When V_N in a TiN(001)/m-ZrO2(010)/TiN(001) stack (in the electrode, 4.2 Å from interface 1, coordinated by 6 Ti, 9.2×10¹³ cm⁻²) is calculated with r²SCAN (remark: one site in one model; not checked against measurements), the defect formation energy for electrons exchanged with the electrode Fermi level, with respect to N2 molecules is 2.76 eV.

We ran LAK on the Al-for-Hf substitution in a metal-insulator-metal structure of orthorhombic Hf0.5Zr0.5O2 with TiN(111) contacts (depth 7.7 Å in the orthorhombic Hf0.5Zr0.5O2 film, measured from the electrode's outer plane at interface 2, site with 7 O nearest neighbors, 6.3×10¹³ cm⁻²) (remark: one site in one model; far spins add noise; not checked against measurements) and found that its E_form at the electrode's EF, chemical potentials from fcc Al and hcp Hf is 1.60 eV.

We ran LAK on an O vacancy in a stack of amorphous SiO2 sandwiched between W(110) electrodes, with an excess of 1.8 O per nm² (N = 8.8×10¹³ cm⁻², 1.7 Å from the electrode's outermost plane at interface 1, site with 1 Si and 2 W bonds) (remark: one site in one model; not checked against measurements) and found that its defect formation energy for electrons exchanged with the electrode Fermi level, with respect to O2 molecules is 3.90 eV, its O scavenging energy, site to electrode interstitial (negative if favorable) is 4.60 eV and its segregation energy of this site's O to the nearer interface (negative = segregation favored) is -0.22 eV.

When N on O's site in a stack of monoclinic HfO2(001) between TiN(111) electrodes (1.1 Å from the electrode's outer plane at interface 1, at a site bonded to 2 Hf + 1 Ti, 6.3×10¹³ per cm²) is calculated with LAK (remark: one site in one model; the defect moves or rebonds away from this site; not checked against measurements), the defect formation energy for electrons exchanged with the electrode Fermi level, with respect to N2 and O2 molecules is 2.93 eV.

When interstitial O in a stack of amorphous HfO2 between Ti3AlC(001) electrodes (1.8 Å from the electrode's outer plane at interface 2, 7.2×10¹³ per cm²) is calculated with PBEsol (remark: one site in one model; not checked against measurements), the defect formation energy for electrons exchanged with the electrode Fermi level, with respect to O2 molecules is -5.17 eV.

We ran HSE06 on an O vacancy in a stack of amorphous Al2O3 sandwiched between W(110) electrodes, with an excess of 6.2 O per nm² (interface #1, 5.4 Å from the electrode's outermost atomic layer, in amorphous Al2O3, CN = 4 (Al), 8.8×10¹³/cm²) (remark: one site in one model; includes a wider rearrangement of the stack; a lone defect's would differ; not checked against measurements) and found that its defect formation energy for electrons exchanged with the electrode Fermi level, with respect to O2 molecules is 4.40 eV, its O scavenging energy, site to electrode interstitial (negative if favorable) is 5.16 eV and its segregation energy of this site's O to the nearer interface (negative = segregation favored) is 0.22 eV.

When O on N's site in a stack of amorphous HfO2 and amorphous SiO2 between TiN(001) electrodes with 1.7 more O per nm² (4.2 Å inside the electrode from interface 1 (with the amorphous HfO2), at a site bonded to 6 Ti, 8.6×10¹³ per cm²) is calculated with HSE06 (remark: one site in one model; not checked against measurements), the defect formation energy for electrons exchanged with the electrode Fermi level, with respect to O2 and N2 molecules is -1.47 eV.

We ran HSE06 on V_O in TiN(001)/a-Al2O3/TiN(001) with 5.2 additional O/nm² (interface #2, 9.3 Å from the electrode's outermost atomic layer, in amorphous Al2O3, CN = 4 (Al), 8.6×10¹³/cm²) (remark: one site in one model; includes a wider rearrangement of the stack; a lone defect's would differ; not checked against measurements) and found that its defect formation energy for electrons exchanged with the electrode Fermi level, with respect to O2 molecules is 3.57 eV, its O scavenging energy, site to electrode interstitial (negative if favorable) is 5.31 eV and its scavenging energy for moving this site's O into an existing N vacancy in the electrode (negative = favourable) is -0.89 eV.

When Mo on Al's site in a stack of amorphous Al2O3 between Mo(110) electrodes with 6.2 more O per nm² (1.9 Å from the outermost electrode plane at interface 1, site bonded to 5 O, 8.9×10¹³ cm⁻²) is calculated with r²SCAN (remark: one site in one model; includes another atom's leaving its site; includes a wider rearrangement of the stack; not checked against measurements), the formation energy at the electrode's Fermi level (against bcc Mo and fcc Al) is 2.32 eV.

When an N vacancy in a TaN(001)-electrode stack of amorphous HfO2 holding 4.8 more O per nm² (in the electrode, 4.4 Å from interface 1, coordinated by 6 Ta, 8.0×10¹³ cm⁻²) is calculated with PBEsol (remark: one site in one model; not checked against measurements), the defect formation energy for electrons exchanged with the electrode Fermi level, with respect to N2 molecules is 1.19 eV.

When interstitial hydrogen in a stack of amorphous Al2O3 sandwiched between Ru(0001) electrodes (9.0 Å off the electrode's outermost plane at interface 2, located in a-Al2O3, 10.5×10¹³ per cm²) is calculated with LAK (remark: one site in one model; includes a wider rearrangement of the stack; far spins add noise; only one void was searched; not checked against measurements), the defect formation energy for electrons exchanged with the electrode Fermi level, with respect to H2 molecules is -0.01 eV.

We ran HSE06 on Al on Ta's site in a stack of amorphous Al2O3 between TaN(001) electrodes with 4.8 more O per nm² (in the electrode's outer plane at interface 1, at a site bonded to 5 N + 1 O, 8.0×10¹³ per cm²) (remark: one site in one model; a hybrid's energy for a metal is a doubtful reference; not checked against measurements) and found that its formation energy at the electrode's Fermi level (against fcc Al and bcc Ta) is -0.35 eV.

We ran PBEsol on Cl_O in an amorphous-SiO2 stack between Mo(110) electrodes carrying 1.8×10¹⁴ additional O per cm² (N = 8.9×10¹³ cm⁻², 2.0 Å from the electrode's outermost plane at interface 1, site with 2 Mo and 1 Si bonds) (remark: one site in one model; the defect moves or rebonds away from this site; includes another atom's leaving its site; includes a wider rearrangement of the stack; not checked against measurements) and found that its defect formation energy for electrons exchanged with the electrode Fermi level, with respect to Cl2 and O2 molecules is 1.46 eV.

We ran r²SCAN on interstitial O in a stack of orthorhombic Hf0.5Zr0.5O2 between W(001) electrodes with 6.0 more O per nm² (7.1 Å from the electrode's outer plane at interface 1, in the orthorhombic Hf0.5Zr0.5O2, 7.5×10¹³ per cm²) (remark: one site in one model; the defect moves or rebonds away from this site; includes a wider rearrangement of the stack; a lone defect's would differ; only one void was searched; not checked against measurements) and found that its defect formation energy for electrons exchanged with the electrode Fermi level, with respect to O2 molecules is -4.18 eV.

When interstitial F in a stack of monoclinic HfO2(010) between Pt(111) electrodes (1.9 Å from the electrode's outer plane at interface 1, 9.4×10¹³ per cm²) is calculated with PBEsol (remark: one site in one model; not checked against measurements), the defect formation energy for electrons exchanged with the electrode Fermi level, with respect to F2 molecules is -3.15 eV.

When Mo on Hf's site in a stack of monoclinic HfO2(010) between Mo(110) electrodes with 5.6 more O per nm² (7-fold O-coordinated site in m-HfO2, 10.5 Å from the electrode's outermost plane at interface 2, 9.4×10¹³ cm⁻²) is calculated with LAK (remark: one site in one model; not checked against measurements), the formation energy at the electrode's Fermi level (against bcc Mo and hcp Hf) is 5.35 eV.

When Cl on O's site in a stack of monoclinic HfO2(010) between W(110) electrodes (1.9 Å from the electrode's outer plane at interface 1, at a site bonded to 1 Hf + 2 W, 9.4×10¹³ per cm²) is calculated with LAK (remark: one site in one model; includes another atom's leaving its site; not checked against measurements), the defect formation energy for electrons exchanged with the electrode Fermi level, with respect to Cl2 and O2 molecules is 2.73 eV.

When Ru on Hf's site in a stack of amorphous HfO2 between Ru(0001) electrodes (N = 10.5×10¹³ cm⁻², 2.1 Å from the electrode's outermost plane at interface 1, site with 5 O and 3 Ru bonds) is calculated with LAK (remark: one site in one model; includes another atom's leaving its site; includes a wider rearrangement of the stack; its own relaxation would lower it; far spins add noise; not checked against measurements), the formation energy at the electrode's Fermi level (against hcp Ru and hcp Hf) is 5.91 eV.

We ran HSE06 on one La atom replacing Ru in the Ru(0001)/a-SiO2/Ru(0001) structure with 1.1 added O per nm² (N = 10.5×10¹³ cm⁻², 1.2 Å from the electrode's outermost plane at interface 1, site with 1 O and 9 Ru bonds) (remark: one site in one model; the defect moves or rebonds away from this site; run without spin; a hybrid's energy for a metal is a doubtful reference; not checked against measurements) and found that its formation energy at the electrode Fermi level, referenced to dhcp La and hcp Ru is -2.92 eV.

When TiN(001)/a-Ta2O5/TiN(001) stack with 5.2 excess O nm⁻² and an interstitial H (at interface 1, 2.4 Å away from the last atomic plane of the electrode, 8.6×10¹³ cm⁻²) is calculated with PBEsol (remark: one site in one model; not checked against measurements), the defect formation energy for electrons exchanged with the electrode Fermi level, with respect to H2 molecules is -0.56 eV.